hydroxylated monoclinic HfO2(-111) surface with 2.3 terminal and 2.3 bridging OH groups per nm², MoCl5 adsorbed, 1.31 nm² periodic slab model by ωB97M-V//r²SCAN+rVV10 (remark: not checked against measurements; includes a rearrangement of the surface) → molecular adsorption energy (negative if bound) -3.44 eV